Relaxed structures from a DFT study of Si3H8 adsorbed on Si-terminated NbSi2(10-12) precovered with 3.9 N(CH3)2 per nm²

They can include metastable forms and reference structures, such as a clean host or a free molecule. Learned potentials proposed many of the starting structures, and made any amorphous part.

A slab (C12H44N6Nb27Si63), relaxed in rev-vdW-DF2 with the first 45 atoms held:
152
Lattice="14.3393 0 0 -4.658 10.7008 0 0 0 27.5" pbc="T T F"
Si 10.837 1.617 6
Si 6.56 2.243 6.037
Si -0.275 5.184 6
Si 9.787 5.81 6.037
Si 2.952 8.751 6
Si -1.325 9.377 6.037
Si 13.782 0.504 6.487
Si 2.67 4.071 6.487
Si 5.897 7.638 6.487
Nb 8.364 0.541 6.881
Si 4.105 1.081 6.863
Nb 11.592 4.108 6.881
Si 7.332 4.648 6.863
Nb 0.479 7.674 6.881
Si 10.559 8.215 6.863
Nb 0.284 2.986 7.313
Nb 3.511 6.553 7.313
Nb 6.738 10.12 7.313
Nb 1.702 0.082 7.744
Nb 4.929 3.648 7.744
Nb 8.156 7.215 7.744
Si 9.119 3.031 7.763
Si -1.993 6.598 7.763
Si 1.234 10.165 7.763
Si 12.238 1.901 8.138
Si 1.126 5.468 8.138
Si 4.353 9.035 8.138
Si 6.803 2.023 8.588
Si 2.526 2.649 8.626
Si 10.03 5.59 8.588
Si 5.753 6.216 8.626
Si -1.082 9.157 8.588
Si 8.981 9.783 8.626
Si 9.748 0.911 9.076
Si -1.364 4.478 9.076
Si 1.863 8.045 9.076
Nb 4.331 0.947 9.47
Si 0.071 1.487 9.451
Nb 7.558 4.514 9.47
Si 3.298 5.054 9.451
Nb 10.785 8.081 9.47
Si 6.525 8.621 9.451
Nb 10.589 3.393 9.901
Nb -0.523 6.96 9.901
Nb 2.704 10.526 9.901
Nb 12.009 0.501 10.296
Si 5.084 3.459 10.323
Nb 0.893 4.087 10.294
Si 8.304 7.014 10.326
Nb 4.123 7.621 10.292
Si -2.798 10.546 10.331
Si 8.234 2.294 10.691
Si 11.451 5.875 10.742
Si 0.316 9.428 10.716
Si 4.969 10.16 11.141
Si 2.682 2.41 11.177
Si 12.842 3.078 11.172
Si 1.73 6.64 11.171
Si 9.176 9.564 11.212
Si 5.938 6 11.326
Si 5.717 1.369 11.613
Si 8.966 4.917 11.728
Si -2.187 8.43 11.75
Nb 0.293 1.382 12.03
Nb 3.51 4.949 12.033
Nb 6.775 8.514 12
Si 10.496 1.874 12.164
Si 2.679 8.877 12.202
Si -0.717 5.491 12.314
Nb 3.332 0.206 12.445
Nb 9.796 7.346 12.408
Nb 6.581 3.69 12.467
Si 12.305 0.386 12.889
Nb 8.02 0.866 12.851
Si 1.121 3.907 12.871
Nb 11.245 4.387 12.886
Si 4.473 7.416 12.937
Nb 0.088 8.025 12.906
Si 4.091 2.689 13.112
Si -3.791 9.77 13.187
Si 1.167 10.333 13.285
Si 8.957 3.218 13.442
Si 7.339 6.275 13.358
Si 1.763 6.173 13.79
Si -2.33 6.829 13.843
Si 5.471 10.174 13.773
Si -1.056 2.946 13.856
H 3.012 0.439 14.298
H 6.298 3.634 14.359
H 8.166 0.864 14.691
Si 6.79 2.111 14.757
H 0.13 8.317 14.794
Si -0.76 9.778 14.787
N 9.945 3.742 14.854
H 10.745 1.794 15.04
H 5.142 5.098 14.957
N 6.854 6.331 15.045
H 0.638 0.964 15.116
H 9.321 5.725 15.192
H 2.408 3.816 15.363
H 8.098 7.98 15.415
N -0.617 2.608 15.524
N 2.088 5.899 15.493
N 5.753 10.004 15.506
H 7.833 10.365 15.49
N -2.323 7.026 15.613
C 10.342 2.587 15.676
C 5.77 5.619 15.688
H 10.092 7.862 15.673
C 9.546 4.822 15.762
Si 5.206 0.759 15.918
H -0.379 6.268 15.929
H -1.705 9.463 15.9
H 3.73 9.538 15.87
C 0.32 1.59 15.961
H 7.487 2.688 15.968
C 7.44 7.286 15.956
H 1.89 7.946 15.954
C 2.483 4.636 16.09
H 9.477 2.199 16.241
H -1.697 4.259 16.234
H 5.129 6.345 16.222
C 6.982 10.368 16.188
C 10.92 7.623 16.35
H 1.225 2.039 16.414
H 11.104 2.9 16.393
H 8.666 4.53 16.363
H 6.134 4.885 16.438
H 10.388 5.029 16.438
C 2.208 7.006 16.426
H 6.641 7.866 16.438
C 4.633 9.842 16.417
H 3.52 4.663 16.472
C -1.173 6.804 16.464
H 11.58 0.674 16.642
H 4.106 1.525 16.609
C -1.002 3.493 16.603
H -0.14 0.93 16.725
H 8.025 6.788 16.757
H 3.253 7.128 16.768
H -0.756 7.76 16.846
H -3.105 8.573 16.828
H 9.059 0.077 16.965
H 6.1 0.192 16.996
H -0.123 4.011 17.029
H 1.832 4.398 16.952
H 7.21 9.664 17.008
H 10.561 6.956 17.157
H 4.855 9.064 17.173
H 1.584 6.838 17.325
H 12.859 2.937 17.435
H -1.467 6.212 17.352

A slab (C12H44N6Nb27Si63), relaxed in rev-vdW-DF2 with the first 45 atoms held:
152
Lattice="14.3393 0 0 -4.658 10.7008 0 0 0 27.5" pbc="T T F"
Si 10.837 1.617 6
Si 6.56 2.243 6.037
Si -0.275 5.184 6
Si 9.787 5.81 6.037
Si 2.952 8.751 6
Si -1.325 9.377 6.037
Si 13.782 0.504 6.487
Si 2.67 4.071 6.487
Si 5.897 7.638 6.487
Nb 8.364 0.541 6.881
Si 4.105 1.081 6.863
Nb 11.592 4.108 6.881
Si 7.332 4.648 6.863
Nb 0.479 7.674 6.881
Si 10.559 8.215 6.863
Nb 0.284 2.986 7.313
Nb 3.511 6.553 7.313
Nb 6.738 10.12 7.313
Nb 1.702 0.082 7.744
Nb 4.929 3.648 7.744
Nb 8.156 7.215 7.744
Si 9.119 3.031 7.763
Si -1.993 6.598 7.763
Si 1.234 10.165 7.763
Si 12.238 1.901 8.138
Si 1.126 5.468 8.138
Si 4.353 9.035 8.138
Si 6.803 2.023 8.588
Si 2.526 2.649 8.626
Si 10.03 5.59 8.588
Si 5.753 6.216 8.626
Si -1.082 9.157 8.588
Si 8.981 9.783 8.626
Si 9.748 0.911 9.076
Si -1.364 4.478 9.076
Si 1.863 8.045 9.076
Nb 4.331 0.947 9.47
Si 0.071 1.487 9.451
Nb 7.558 4.514 9.47
Si 3.298 5.054 9.451
Nb 10.785 8.081 9.47
Si 6.525 8.621 9.451
Nb 10.589 3.393 9.901
Nb -0.523 6.96 9.901
Nb 2.704 10.526 9.901
Nb 12.014 0.487 10.277
Si 5.085 3.449 10.316
Nb 0.897 4.068 10.286
Nb 4.137 7.615 10.291
Si -2.784 10.575 10.34
Si 8.302 7.009 10.364
Si 8.212 2.293 10.671
Si 11.422 5.884 10.721
Si 0.319 9.416 10.699
Si 2.716 2.381 11.18
Si 12.832 3.06 11.161
Si 1.742 6.633 11.187
Si 4.979 10.216 11.176
Si 5.964 5.995 11.328
Si 9.139 9.537 11.255
Si 5.667 1.376 11.655
Si 8.963 4.927 11.744
Si -2.23 8.456 11.778
Nb 0.272 1.378 12
Nb 3.499 4.927 12.049
Nb 6.728 8.53 12.011
Si 10.452 1.877 12.101
Si 2.66 8.941 12.107
Si -0.583 5.374 12.165
Nb 6.561 3.701 12.448
Nb 3.328 0.171 12.515
Nb 9.765 7.346 12.522
Nb 7.968 0.881 12.815
Si 1.171 3.75 12.849
Si 12.208 0.384 12.861
Nb 11.275 4.366 12.886
Si 4.384 7.358 12.882
Nb 0.111 8.001 12.876
Si 4.056 2.664 13.182
Si -3.756 9.887 13.168
Si 8.929 3.201 13.443
Si 7.315 6.282 13.43
Si 1.164 10.337 13.364
Si -2.116 6.683 13.491
Si -1.064 2.896 13.843
Si 1.683 5.969 13.802
Si 4.976 9.592 13.754
H 1.342 7.541 14.199
H 8.955 0.389 14.302
H 6.25 3.573 14.383
H -1.769 10.485 14.445
N 9.904 8.893 14.562
Si 6.773 2.112 14.783
N 10.019 3.7 14.802
H 4.976 5.181 14.776
H 7.776 8.975 14.82
Si -0.487 9.625 14.933
H 10.693 1.704 14.976
H 8.599 10.53 15.047
H 9.41 5.683 15.107
N 6.817 6.166 15.127
H 0.733 1.066 15.154
C 8.685 9.446 15.208
H -2.565 8.139 15.251
H 2.958 3.917 15.365
H 3.377 7.895 15.425
N -0.582 2.665 15.521
N 1.822 5.695 15.534
N 5.064 9.169 15.495
C 10.4 2.537 15.622
C 5.579 5.583 15.598
C 9.704 4.814 15.702
C -3.515 8.516 15.651
Si 5.125 0.894 15.97
C 0.382 1.686 15.992
H 7.559 2.638 15.965
H 8.455 7.181 15.978
H 6.552 10.589 16.007
H -1.573 4.415 16.138
C 2.555 4.594 16.133
H 4.978 6.354 16.113
H 0.763 7.431 16.111
C 3.809 8.682 16.058
C 7.455 6.836 16.241
H 3.054 9.493 16.175
H 9.549 2.233 16.253
H 11.241 2.796 16.271
H 5.774 4.765 16.325
H 10.602 5.076 16.286
H 10.387 7.71 16.263
H -0.984 9.101 16.259
H 8.738 9.284 16.294
H -3.305 9.377 16.309
H 1.272 2.168 16.433
H 8.891 4.536 16.394
C 5.664 10.107 16.435
H 3.898 1.574 16.524
C -0.954 3.608 16.559
C 1.262 6.564 16.558
H 6.854 7.7 16.576
H 9.611 0.198 16.745
H 3.392 4.968 16.749
H -0.058 1.031 16.77
H 1.907 4.008 16.806
H -0.058 4.069 17.005
H 7.55 6.138 17.095
H 3.993 8.258 17.064
H 5.915 0.417 17.171
H 0.516 6.026 17.172
H 2.052 6.924 17.244
H 12.835 3.12 17.389
H 5.971 9.572 17.354

A slab (C12H44N6Nb27Si63), relaxed in rev-vdW-DF2 with the first 45 atoms held:
152
Lattice="14.3393 0 0 -4.658 10.7008 0 0 0 27.5" pbc="T T F"
Si 10.837 1.617 6
Si 6.56 2.243 6.037
Si -0.275 5.184 6
Si 9.787 5.81 6.037
Si 2.952 8.751 6
Si -1.325 9.377 6.037
Si 13.782 0.504 6.487
Si 2.67 4.071 6.487
Si 5.897 7.638 6.487
Nb 8.364 0.541 6.881
Si 4.105 1.081 6.863
Nb 11.592 4.108 6.881
Si 7.332 4.648 6.863
Nb 0.479 7.674 6.881
Si 10.559 8.215 6.863
Nb 0.284 2.986 7.313
Nb 3.511 6.553 7.313
Nb 6.738 10.12 7.313
Nb 1.702 0.082 7.744
Nb 4.929 3.648 7.744
Nb 8.156 7.215 7.744
Si 9.119 3.031 7.763
Si -1.993 6.598 7.763
Si 1.234 10.165 7.763
Si 12.238 1.901 8.138
Si 1.126 5.468 8.138
Si 4.353 9.035 8.138
Si 6.803 2.023 8.588
Si 2.526 2.649 8.626
Si 10.03 5.59 8.588
Si 5.753 6.216 8.626
Si -1.082 9.157 8.588
Si 8.981 9.783 8.626
Si 9.748 0.911 9.076
Si -1.364 4.478 9.076
Si 1.863 8.045 9.076
Nb 4.331 0.947 9.47
Si 0.071 1.487 9.451
Nb 7.558 4.514 9.47
Si 3.298 5.054 9.451
Nb 10.785 8.081 9.47
Si 6.525 8.621 9.451
Nb 10.589 3.393 9.901
Nb -0.523 6.96 9.901
Nb 2.704 10.526 9.901
Nb 12.007 0.511 10.302
Si 5.065 3.448 10.328
Nb 0.895 4.07 10.305
Si 8.315 6.989 10.329
Nb 4.112 7.629 10.297
Si -2.791 10.571 10.333
Si 8.222 2.289 10.709
Si 11.412 5.872 10.746
Si 0.337 9.428 10.684
Si 12.826 3.062 11.191
Si 5.933 5.997 11.19
Si 1.732 6.643 11.162
Si 9.14 9.554 11.193
Si 4.965 10.193 11.173
Si 2.724 2.452 11.346
Si 5.756 1.349 11.735
Si -2.209 8.454 11.663
Si 8.953 4.907 11.767
Nb 0.292 1.384 12.024
Nb 3.516 4.976 12.034
Nb 6.76 8.495 11.995
Si 2.588 8.959 12.141
Si 10.433 1.869 12.167
Si -0.628 5.385 12.209
Nb 6.583 3.784 12.379
Nb 3.359 0.164 12.485
Nb 9.763 7.378 12.485
Nb 0.017 8.017 12.832
Si 12.215 0.319 12.922
Nb 8.042 0.759 12.859
Si 1.152 3.787 12.911
Nb 11.224 4.365 12.927
Si 4.383 7.434 12.905
Si -3.751 9.841 13.097
Si 7.267 6.209 13.169
Si 4.236 2.783 13.358
Si 1.095 10.32 13.424
Si 8.823 3.146 13.537
Si -2.218 6.724 13.466
Si 1.641 6.112 13.726
Si 13.052 2.667 13.833
Si 5.237 9.714 13.843
H 3.142 0.395 14.348
H 9.383 7.042 14.317
H 0.163 8.247 14.675
N 6.802 0.057 14.831
Si -1.104 9.475 14.775
N 9.87 3.791 14.876
H 6.296 2.063 15.091
N 3.989 3.052 15.088
H 2.718 8.725 15.057
H 10.739 1.88 15.169
H 2.096 2.146 15.168
H 8.692 5.527 15.181
H 5.797 7.127 15.21
H 8.434 9.435 15.155
H 0.096 0.538 15.296
H 5.696 4.28 15.285
Si 9.417 8.316 15.27
N -0.843 2.403 15.513
N 1.642 6.084 15.494
N 5.586 9.214 15.504
C 6.521 1.193 15.705
C 9.342 4.854 15.745
H 3.726 6.125 15.657
H -0.457 6.247 15.712
C 2.477 9.598 15.675
C 2.881 2.508 15.846
C 10.319 2.703 15.757
C 4.946 3.769 15.914
H -0.265 10.063 15.887
H -1.43 4.35 16.047
C 5.834 7.88 16.011
C -0.265 1.21 16.088
H 10.168 5.427 16.196
Si -2.841 8.77 16.21
H 9.909 0.432 16.284
H 7.418 1.413 16.311
C 2.838 6.252 16.284
C 0.467 6.428 16.274
H 8.768 7.447 16.333
H 1.619 9.357 16.326
H 3.338 9.841 16.307
H 5.679 0.974 16.387
H 9.46 2.337 16.352
H 3.189 1.667 16.502
H 11.076 3.073 16.458
H 2.44 3.294 16.487
C -0.911 3.481 16.477
H 4.444 4.516 16.538
H 6.826 7.811 16.491
H 5.478 3.099 16.613
H 8.733 4.411 16.557
H 0.473 7.492 16.588
C 5.699 10.181 16.578
H 13.341 0.653 16.706
H 0.588 1.46 16.744
H 2.878 7.26 16.741
H 0.105 3.792 16.78
H 5.08 7.618 16.778
H -2.373 7.51 16.893
H 6.756 10.359 16.861
H 2.866 5.528 17.121
H 0.442 5.822 17.197
H -2.988 9.802 17.298
H 12.895 3.168 17.398
H 5.176 9.821 17.486

A slab (C12H44N6Nb27Si63), relaxed in rev-vdW-DF2 with the first 45 atoms held:
152
Lattice="14.3393 0 0 -4.658 10.7008 0 0 0 27.5" pbc="T T F"
Si 10.837 1.617 6
Si 6.56 2.243 6.037
Si -0.275 5.184 6
Si 9.787 5.81 6.037
Si 2.952 8.751 6
Si -1.325 9.377 6.037
Si 13.782 0.504 6.487
Si 2.67 4.071 6.487
Si 5.897 7.638 6.487
Nb 8.364 0.541 6.881
Si 4.105 1.081 6.863
Nb 11.592 4.108 6.881
Si 7.332 4.648 6.863
Nb 0.479 7.674 6.881
Si 10.559 8.215 6.863
Nb 0.284 2.986 7.313
Nb 3.511 6.553 7.313
Nb 6.738 10.12 7.313
Nb 1.702 0.082 7.744
Nb 4.929 3.648 7.744
Nb 8.156 7.215 7.744
Si 9.119 3.031 7.763
Si -1.993 6.598 7.763
Si 1.234 10.165 7.763
Si 12.238 1.901 8.138
Si 1.126 5.468 8.138
Si 4.353 9.035 8.138
Si 6.803 2.023 8.588
Si 2.526 2.649 8.626
Si 10.03 5.59 8.588
Si 5.753 6.216 8.626
Si -1.082 9.157 8.588
Si 8.981 9.783 8.626
Si 9.748 0.911 9.076
Si -1.364 4.478 9.076
Si 1.863 8.045 9.076
Nb 4.331 0.947 9.47
Si 0.071 1.487 9.451
Nb 7.558 4.514 9.47
Si 3.298 5.054 9.451
Nb 10.785 8.081 9.47
Si 6.525 8.621 9.451
Nb 10.589 3.393 9.901
Nb -0.523 6.96 9.901
Nb 2.704 10.526 9.901
Nb 12.006 0.511 10.308
Si 5.063 3.445 10.331
Nb 0.897 4.062 10.305
Si 8.312 6.986 10.324
Nb 4.123 7.628 10.289
Si -2.794 10.573 10.338
Si 8.217 2.287 10.709
Si 11.42 5.861 10.749
Si 0.327 9.427 10.67
Si 12.821 3.058 11.193
Si 5.939 6.002 11.205
Si 1.739 6.644 11.176
Si 9.148 9.555 11.178
Si 4.966 10.188 11.17
Si 2.731 2.436 11.347
Si -2.226 8.454 11.664
Si 5.736 1.335 11.762
Si 8.95 4.912 11.763
Nb 0.276 1.375 12.034
Nb 3.506 4.98 12.045
Nb 6.775 8.494 11.994
Si 2.581 8.964 12.075
Si 10.405 1.886 12.164
Si -0.626 5.378 12.22
Nb 6.576 3.785 12.38
Nb 3.36 0.141 12.5
Nb 9.746 7.385 12.489
Nb 0.035 7.998 12.777
Si 12.181 0.365 12.935
Nb 8.026 0.754 12.851
Si 1.148 3.752 12.901
Nb 11.229 4.372 12.93
Si 4.404 7.477 12.898
Si -3.757 9.843 13.1
Si 7.274 6.21 13.196
Si 4.245 2.806 13.374
Si 1.085 10.254 13.446
Si 8.807 3.165 13.536
Si -2.204 6.753 13.494
Si 1.566 6.042 13.747
Si 5.33 9.802 13.822
Si 13.059 2.702 13.867
H 1.191 7.714 14.161
H 9.724 6.99 14.305
H 3.268 0.195 14.441
Si -1.3 9.259 14.749
N 6.815 0.009 14.826
N 9.823 3.801 14.9
H 8.438 9.778 14.901
Si 9.17 8.456 14.968
H 10.622 1.861 15.118
H 6.178 1.971 15.076
N 4.025 3.042 15.114
H 2.906 8.734 15.062
H 2.188 2.041 15.181
H 8.742 5.604 15.22
H 0.256 0.678 15.322
H 5.709 4.3 15.33
H 5.242 7.238 15.303
N 1.47 5.821 15.508
N 5.795 9.266 15.458
N -0.866 2.442 15.553
C 6.461 1.125 15.698
C 10.221 2.661 15.746
H 3.554 5.769 15.683
H -0.599 6.249 15.68
C 2.614 9.597 15.672
C 9.302 4.855 15.786
H 8.236 7.652 15.842
C 2.957 2.419 15.866
H -0.326 9.507 15.884
H 11.45 0.354 15.954
C 4.991 3.738 15.952
C -0.163 1.309 16.119
H -1.604 4.334 16.113
C 5.483 7.993 16.067
C 0.342 6.4 16.225
Si -3.164 8.777 16.155
H 7.34 1.408 16.304
H 9.347 2.274 16.303
H 10.133 5.352 16.316
C 2.673 5.962 16.302
H 3.486 9.93 16.253
H 5.632 0.855 16.38
H 0.471 7.486 16.398
H 1.81 9.299 16.369
C 6.289 10.211 16.442
H 3.311 1.57 16.487
H 10.978 2.972 16.474
H 2.481 3.156 16.538
C -1.039 3.492 16.538
H 8.615 4.415 16.534
H 5.56 3.049 16.599
H 4.492 4.436 16.635
H 6.351 7.624 16.645
H 13.512 0.682 16.743
H 2.762 6.987 16.714
H 0.662 1.647 16.768
H -2.746 7.494 16.835
H 4.625 8.063 16.765
H -0.055 3.863 16.873
H 7.029 9.713 17.094
H 5.486 10.611 17.099
H 2.664 5.273 17.167
H 0.245 5.921 17.215
H -3.21 9.818 17.242
H 12.766 3.12 17.436

A slab (C12H44N6Nb27Si63), relaxed in rev-vdW-DF2 with the first 45 atoms held:
152
Lattice="14.3393 0 0 -4.658 10.7008 0 0 0 27.5" pbc="T T F"
Si 10.837 1.617 6
Si 6.56 2.243 6.037
Si -0.275 5.184 6
Si 9.787 5.81 6.037
Si 2.952 8.751 6
Si -1.325 9.377 6.037
Si 13.782 0.504 6.487
Si 2.67 4.071 6.487
Si 5.897 7.638 6.487
Nb 8.364 0.541 6.881
Si 4.105 1.081 6.863
Nb 11.592 4.108 6.881
Si 7.332 4.648 6.863
Nb 0.479 7.674 6.881
Si 10.559 8.215 6.863
Nb 0.284 2.986 7.313
Nb 3.511 6.553 7.313
Nb 6.738 10.12 7.313
Nb 1.702 0.082 7.744
Nb 4.929 3.648 7.744
Nb 8.156 7.215 7.744
Si 9.119 3.031 7.763
Si -1.993 6.598 7.763
Si 1.234 10.165 7.763
Si 12.238 1.901 8.138
Si 1.126 5.468 8.138
Si 4.353 9.035 8.138
Si 6.803 2.023 8.588
Si 2.526 2.649 8.626
Si 10.03 5.59 8.588
Si 5.753 6.216 8.626
Si -1.082 9.157 8.588
Si 8.981 9.783 8.626
Si 9.748 0.911 9.076
Si -1.364 4.478 9.076
Si 1.863 8.045 9.076
Nb 4.331 0.947 9.47
Si 0.071 1.487 9.451
Nb 7.558 4.514 9.47
Si 3.298 5.054 9.451
Nb 10.785 8.081 9.47
Si 6.525 8.621 9.451
Nb 10.589 3.393 9.901
Nb -0.523 6.96 9.901
Nb 2.704 10.526 9.901
Nb 12.005 0.506 10.303
Si 5.072 3.421 10.299
Nb 0.889 4.072 10.302
Si 8.32 7.016 10.309
Nb 4.118 7.631 10.296
Si -2.798 10.555 10.31
Si 8.228 2.287 10.709
Si 11.451 5.851 10.727
Si 0.332 9.419 10.727
Si 4.936 10.182 11.13
Si 2.702 2.44 11.226
Si 12.827 3.064 11.199
Si 1.727 6.625 11.201
Si 9.176 9.583 11.21
Si 5.926 6.04 11.292
Si 5.709 1.319 11.719
Si 8.979 4.896 11.744
Si -2.14 8.459 11.734
Nb 0.312 1.381 12.014
Nb 3.548 4.943 12.006
Nb 6.784 8.55 11.98
Si 10.41 1.885 12.191
Si -0.717 5.45 12.206
Si 2.53 9.021 12.197
Nb 6.554 3.778 12.343
Nb 3.331 0.225 12.39
Nb 9.806 7.367 12.377
Si 12.246 0.338 12.911
Nb 7.947 0.845 12.88
Si 1.093 3.861 12.897
Nb 11.218 4.361 12.909
Si 4.342 7.418 12.928
Nb 0.113 7.932 12.893
Si 4.149 2.671 13.143
Si -3.749 9.787 13.146
Si 7.393 6.325 13.246
Si 5.123 9.86 13.509
Si 8.799 3.235 13.555
Si -2.295 6.795 13.589
Si 0.935 10.314 13.588
Si 13.038 2.619 13.842
Si 1.844 6.054 13.838
N 6.689 0.389 14.858
N 9.909 3.813 14.898
N 6.933 6.325 14.938
N -1.213 7.564 14.866
H 6.358 4.307 15.037
H -1.989 9.55 14.963
H 5.657 2.233 15.076
H 10.467 1.766 15.171
H 9.383 5.853 15.203
H 2.956 9.212 15.203
H 14.001 0.216 15.288
H 2.259 3.494 15.26
H -0.459 5.642 15.347
H 7.568 8.305 15.263
N -0.915 2.232 15.521
H 5.08 5.461 15.492
N 2.306 5.594 15.487
C 6.167 5.264 15.553
C -1.628 8.755 15.626
C 6.174 1.488 15.693
C 6.925 7.539 15.724
C 10.187 2.644 15.767
C 9.638 4.962 15.783
H 5.901 7.965 15.816
C 2.636 10.096 15.768
C -0.784 6.557 15.852
C -0.199 1.059 15.98
C 2.593 4.26 15.975
H 0.894 1.237 16.078
H 2.186 7.579 16.14
H 7.013 1.98 16.214
H -1.61 4.088 16.201
H 3.673 4.095 16.164
H -0.758 9.145 16.185
H -2.429 8.499 16.344
H 3.517 10.536 16.264
H 5.461 1.104 16.448
H 9.288 2.396 16.366
H 10.546 5.174 16.374
H 0.052 6.953 16.446
H 11.001 2.88 16.461
C -0.972 3.264 16.539
H 8.814 4.734 16.486
H -1.617 6.319 16.543
C 2.575 6.613 16.481
H 1.906 9.792 16.544
H 6.444 5.14 16.619
H 3.66 6.732 16.683
H 7.293 7.327 16.747
H 6.442 10.395 16.677
H 0.028 3.678 16.773
H 2.067 4.085 16.934
H 9.633 8.491 16.902
H 13.761 0.757 16.976
H 2.089 6.363 17.446
H 12.952 2.858 17.482
Si 6.308 10.527 18.16
Si 9.704 8.627 18.387
H 4.859 10.424 18.519
H 11.449 1.181 18.564
H -3.79 9.815 18.716
H 10.369 7.407 18.942
H 6.824 7.575 19.213
Si 7.55 8.883 19.288
H 7.652 9.257 20.734

A slab (C12H44N6Nb27Si63), relaxed in rev-vdW-DF2 with the first 45 atoms held:
152
Lattice="14.3393 0 0 -4.658 10.7008 0 0 0 27.5" pbc="T T F"
Si 10.837 1.617 6
Si 6.56 2.243 6.037
Si -0.275 5.184 6
Si 9.787 5.81 6.037
Si 2.952 8.751 6
Si -1.325 9.377 6.037
Si 13.782 0.504 6.487
Si 2.67 4.071 6.487
Si 5.897 7.638 6.487
Nb 8.364 0.541 6.881
Si 4.105 1.081 6.863
Nb 11.592 4.108 6.881
Si 7.332 4.648 6.863
Nb 0.479 7.674 6.881
Si 10.559 8.215 6.863
Nb 0.284 2.986 7.313
Nb 3.511 6.553 7.313
Nb 6.738 10.12 7.313
Nb 1.702 0.082 7.744
Nb 4.929 3.648 7.744
Nb 8.156 7.215 7.744
Si 9.119 3.031 7.763
Si -1.993 6.598 7.763
Si 1.234 10.165 7.763
Si 12.238 1.901 8.138
Si 1.126 5.468 8.138
Si 4.353 9.035 8.138
Si 6.803 2.023 8.588
Si 2.526 2.649 8.626
Si 10.03 5.59 8.588
Si 5.753 6.216 8.626
Si -1.082 9.157 8.588
Si 8.981 9.783 8.626
Si 9.748 0.911 9.076
Si -1.364 4.478 9.076
Si 1.863 8.045 9.076
Nb 4.331 0.947 9.47
Si 0.071 1.487 9.451
Nb 7.558 4.514 9.47
Si 3.298 5.054 9.451
Nb 10.785 8.081 9.47
Si 6.525 8.621 9.451
Nb 10.589 3.393 9.901
Nb -0.523 6.96 9.901
Nb 2.704 10.526 9.901
Nb 12.005 0.499 10.288
Si 5.074 3.42 10.296
Nb 0.891 4.071 10.315
Si 8.32 7.016 10.304
Nb 4.116 7.629 10.292
Si -2.8 10.561 10.322
Si 8.227 2.288 10.701
Si 11.45 5.848 10.717
Si 0.327 9.421 10.731
Si 4.934 10.17 11.121
Si 2.697 2.439 11.235
Si 12.835 3.062 11.202
Si 1.721 6.631 11.192
Si 9.188 9.586 11.213
Si 5.928 6.045 11.299
Si 5.715 1.312 11.718
Si 8.981 4.891 11.729
Si -2.162 8.477 11.752
Nb 0.315 1.373 12.018
Nb 3.548 4.961 12.01
Nb 6.785 8.546 11.975
Si 10.397 1.885 12.173
Si -0.701 5.431 12.184
Si 2.524 9.021 12.197
Nb 6.554 3.782 12.34
Nb 3.335 0.23 12.418
Nb 9.798 7.36 12.364
Si 12.228 0.321 12.867
Nb 7.956 0.845 12.862
Si 1.108 3.873 12.942
Nb 11.21 4.34 12.885
Si 4.344 7.444 12.919
Nb 0.097 7.934 12.895
Si 4.178 2.7 13.114
Si -3.78 9.788 13.192
Si 7.405 6.314 13.261
Si -2.298 6.733 13.519
Si 5.159 9.888 13.503
Si 8.787 3.242 13.554
Si 0.959 10.308 13.609
Si 1.899 6.18 13.811
Si 12.949 2.501 13.858
N 6.746 0.429 14.839
N 9.914 3.832 14.88
N -1.249 7.353 14.867
H 5.695 2.271 15.04
N 7.002 6.445 14.961
H 5.852 4.684 15.063
H -2.176 9.229 15.071
H 10.425 1.78 15.173
H -0.451 5.424 15.158
H 9.436 5.882 15.17
H 8.067 8.244 15.2
H 3.037 9.273 15.237
H 8.51 10.573 15.248
H 3.486 0.489 15.324
H 3.017 3.942 15.314
N 13.294 1.964 15.521
H 1.642 2.066 15.469
N 2.306 5.911 15.502
C 6.273 1.561 15.647
C 6.06 5.593 15.649
C 7.326 7.63 15.732
C -1.748 8.445 15.702
C 10.218 2.683 15.762
C 9.635 4.983 15.757
H 5.095 6.118 15.794
C -0.869 6.242 15.754
C 2.736 10.182 15.769
H 6.424 8.258 15.909
C 13.011 0.634 16.029
H 7.133 2.097 16.085
C 2.773 4.68 16.092
H 1.662 7.82 16.069
Si 2.447 1.077 16.224
H -0.382 3.852 16.158
H 3.636 10.651 16.203
H -1.752 5.872 16.309
H -0.919 8.876 16.289
H 11.97 0.529 16.403
H 9.36 2.479 16.431
H 11.091 2.921 16.382
H 8.774 4.778 16.421
H 10.522 5.163 16.388
H -2.532 8.089 16.399
H 5.634 1.196 16.472
H -0.124 6.579 16.485
C 2.245 6.983 16.473
C -0.701 2.893 16.578
H 6.439 5.294 16.648
H 2.043 9.916 16.588
H 3.678 4.847 16.702
H 7.739 7.349 16.721
H 3.257 7.355 16.741
H -3.097 10.68 16.721
H 2.004 4.242 16.762
H 13.691 0.394 16.865
H 0.135 2.495 17.185
H 12.803 3.084 17.284
H 1.766 6.642 17.412
H 4.515 2.981 17.852
Si 3.543 1.881 18.136
H 0.124 9.619 18.135
Si 4.724 0.074 19.083
H 2.565 2.397 19.149
H 6.132 0.45 19.415
H -0.603 10.294 20.33
